Calculated properties

At the PBEsol level, AlScY4N6 in C2/m (remark: doubtful: the cell and its end members may not have kept one structure) shows an energy of mixing ΔE_mix (reference states: Y2ScN3 and Y2AlN3, both in space group Immm) of 16.51 meV atom⁻¹.